At the optB88-vdW level, B2 AlRu shows a net magnetization of 0.00 μ_B/atom.